Calculated properties

When the gas-phase dissociation InMe2(OH)⁺ → InMe2⁺ + OH is calculated with ωB97M-V//ωB97X-D3(BJ) (remark: not checked against measurements), the energy change on dissociation at 0 K is 1.14 eV. We ran r²SCAN with a full core hole on an O atom (neighbours Ga at 1.84 Å (which has 4 O), In at 2.08 Å (6 O), In at 2.10 Å (5 O); 2.47 Å from the defect) at an O vacancy (charge 0; the missing O was bonded to 3 In and 1 Ga; nearest metals Ga at 1.7 Å, In at 2.0 Å, In at 2.5 Å, In at 2.7 Å and In at 3.2 Å) in amorphous In-Ga mixed oxide with a molar In-to-Ga ratio of 1:1 (1 eV broadening, energy scale calibrated to ZnO's measured peak) (remark: not checked against measurements; a learned potential made the glass; it may ionize in a larger cell) and found that its absolute height of the 1st of 3 peaks in the oxygen K-edge absorption spectrum is 0.89 Mb, its oxygen K-edge photoabsorption cross section at peak 2 of 3 is 0.69 Mb and its σ_peak (O K-edge XAS, peak 3 of 3) is 1.00 Mb.